{"compound": "Ta2VSi3C6", "space_group": "#156", "system": "N dopant on a C site (N_{C}) (next to 3 Si and 1 V), 16.7% N", "method": "r2SCAN+D3(BJ)-ATM", "N(E) within ~0.4 eV of E_F [states/eV per atom]": 0.343, "spin polarization around the Fermi energy [%]": 19.30, "net μ_spin per cell [Bohr magnetons]": 1.384, "largest on-site spin moment [Bohr magnetons]": 0.951}
{"compound": "In3La3TlGa2", "space_group": "P3", "system": "Cd substituting for Ga (next to 3 In and 6 La), 1 in 6", "method": "GGA-PBE", "N(E) within ~0.4 eV of E_F [states/eV per atom]": 0.662}
{"compound": "ordered Hf0.5Ti0.5Si", "space_group": "#31", "system": "Zr dopant on a Hf site (Zr_{Hf}), 25% Zr", "method": "r²SCAN", "N(E) within ~0.4 eV of E_F [states/eV per atom]": 0.322}
{"compound": "CdHgIr2O6", "space_group": "#38", "method": "r²SCAN", "remark": "doubtful", "N(E) within ~0.4 eV of E_F [states/eV per atom]": 0.542}
{"compound": "HfSTe", "space_group": "#187", "method": "LDA", "N(E) within ~0.4 eV of E_F [states/eV per atom]": 0.579}
{"compound": "Ta3VO8", "space_group": "Cmmm", "method": "GGA-PBEsol", "N(E) within ~0.4 eV of E_F [states/eV per atom]": 0.402, "spin polarization around the Fermi energy [%]": 23.89, "largest on-site spin moment [Bohr magnetons]": 1.807}
{"compound": "Ta2Nb3C5", "space_group": "R-3m", "system": "Bi substituting for Ta, 1 in 8", "method": "GGA-PBE", "N(E) within ~0.4 eV of E_F [states/eV per atom]": 0.324}
{"compound": "ordered Zr0.5Ti0.5N", "space_group": "#12", "method": "GGA-PBEsol", "N(E) within ~0.4 eV of E_F [states/eV per atom]": 0.397}
{"compound": "NbMoSe3Te", "space_group": "#156", "system": "Fe dopant on a Nb site (Fe_{Nb}), 1 in 4", "method": "r2SCAN+rVV10", "N(E) within ~0.4 eV of E_F [states/eV per atom]": 0.236}
{"compound": "InGaAsBi", "space_group": "#25", "method": "GGA-PBE", "N(E) within ~0.4 eV of E_F [states/eV per atom]": 0.148}
{"compound": "ordered Si0.5Sn0.5", "space_group": "#156", "system": "Sb dopant on a Sn site (Sb_{Sn}) (next to 3 Si and 1 Sn), 1 in 12", "method": "GGA-PBEsol", "N(E) within ~0.4 eV of E_F [states/eV per atom]": 0.252}
{"compound": "Ba2Mg3Zr2Co2", "space_group": "P2/m", "method": "GGA-PBEsol", "N(E) within ~0.4 eV of E_F [states/eV per atom]": 0.879}
{"compound": "WVO4", "space_group": "#187", "system": "F dopant on an O site (F_{O}) (next to 3 V), 1 in 16", "method": "PBE+D3(BJ)", "N(E) within ~0.4 eV of E_F [states/eV per atom]": 0.265, "spin polarization around the Fermi energy [%]": -27.33, "net μ_spin per cell [Bohr magnetons]": 1.335, "largest on-site spin moment [Bohr magnetons]": 0.363}
{"compound": "ordered Hf0.5Zr0.5N", "space_group": "#123", "method": "LDA (VWN)", "N(E) within ~0.4 eV of E_F [states/eV per atom]": 0.323}
{"compound": "Sn3N2P2", "space_group": "#11", "system": "Se dopant on a P site (Se_{P}) (5-fold site), 1 in 8", "method": "r²SCAN", "N(E) within ~0.4 eV of E_F [states/eV per atom]": 0.127}
{"compound": "W3GeSi5", "space_group": "#8", "method": "GGA-PBE", "N(E) within ~0.4 eV of E_F [states/eV per atom]": 0.153}
{"compound": "A15 niobium-germanium", "system": "As dopant on a Ge site (As_{Ge}), 1 in 8", "method": "r²SCAN", "remark": "doubtful: the average over energy may be far from the value at the Fermi level itself, and can even change the other way", "N(E) within ~0.4 eV of E_F [states/eV per atom]": 0.925}
{"compound": "PtAgCuZn", "space_group": "#25", "method": "optB86b-vdW", "N(E) within ~0.4 eV of E_F [states/eV per atom]": 0.315}
{"compound": "ReW2O9", "space_group": "P-3m1", "method": "TPSS", "N(E) within ~0.4 eV of E_F [states/eV per atom]": 0.140}
{"compound": "AgAu", "space_group": "#166", "system": "In dopant on an Ag site (In_{Ag}), 1 in 16", "method": "r2SCAN+D4", "N(E) within ~0.4 eV of E_F [states/eV per atom]": 0.270}
{"compound": "Ru2IrCo", "space_group": "#156", "system": "Au dopant on a Ru site (Au_{Ru}) (site 2 of 6), 16.7% Au", "method": "GGA-PBEsol", "N(E) within ~0.4 eV of E_F [states/eV per atom]": 1.123, "spin polarization around the Fermi energy [%]": -1.69, "net μ_spin per cell [Bohr magnetons]": 4.623, "largest on-site spin moment [Bohr magnetons]": 1.734}
{"compound": "ordered Ga0.5In0.5P", "space_group": "#12", "system": "As dopant on a P site (As_{P}), 1 in 18", "method": "r²SCAN", "N(E) within ~0.4 eV of E_F [states/eV per atom]": 0.435}
{"compound": "L12 TaCo3", "space_group": "Pm-3m", "method": "GGA-PBEsol", "remark": "doubtful: the average over energy may be far from the value at the Fermi level itself, and can even change the other way", "N(E) within ~0.4 eV of E_F [states/eV per atom]": 1.076}
{"compound": "In2MnFeO6", "space_group": "#187", "system": "Sn dopant on an In site (Sn_{In}), 25% Sn", "method": "GGA-PBE", "remark": "not the ground state", "N(E) within ~0.4 eV of E_F [states/eV per atom]": 0.258, "spin polarization around the Fermi energy [%]": -41.81, "net μ_spin per cell [Bohr magnetons]": 16.93, "largest on-site spin moment [Bohr magnetons]": 3.620}
{"compound": "Ti4C3", "space_group": "#12", "system": "Pb dopant on a Ti site (Pb_{Ti}) (site 1 of 2), under +3% of biaxial strain in the (10-10) plane, 6.25% Pb", "method": "GGA-PBEsol", "N(E) within ~0.4 eV of E_F [states/eV per atom]": 0.526}
{"compound": "Nb2W3Mo2", "space_group": "#160", "system": "neutral W vacancy (V_{W}) (next to 4 Mo, 4 Nb and 6 W), 28-atom cell", "method": "r²SCAN", "N(E) within ~0.4 eV of E_F [states/eV per atom]": 0.555}
{"compound": "Si4Ge3Sn", "space_group": "P3m1", "system": "Al substituting for Si (next to 4 Si), 25% Al", "method": "LDA", "N(E) within ~0.4 eV of E_F [states/eV per atom]": 0.234}
{"compound": "ZrGeSi", "space_group": "#22", "method": "GGA-PBE", "N(E) within ~0.4 eV of E_F [states/eV per atom]": 0.333}
{"compound": "pyrite-type palladium diselenide", "system": "Sb dopant on a Se site (Sb_{Se}), 6.25% Sb", "method": "GGA-PBEsol", "N(E) within ~0.4 eV of E_F [states/eV per atom]": 0.549}
{"compound": "Fe4MnPdPt2Ni8", "space_group": "#42", "method": "GGA-PBEsol", "N(E) within ~0.4 eV of E_F [states/eV per atom]": 0.965, "spin polarization around the Fermi energy [%]": -43.48, "largest on-site spin moment [Bohr magnetons]": 3.158, "Fe2PdPtNi4–Fe2MnPtNi4 mixing energy (Pmm2 endmembers as reference) [meV per atom]": 4.913}
{"compound": "YNiRh4", "space_group": "Cmmm", "method": "GGA-PBEsol", "N(E) within ~0.4 eV of E_F [states/eV per atom]": 1.244}
{"compound": "ordered Si0.5Ge0.5", "space_group": "#45", "method": "GFN1-xTB (tight binding)", "N(E) within ~0.4 eV of E_F [states/eV per atom]": 0.152}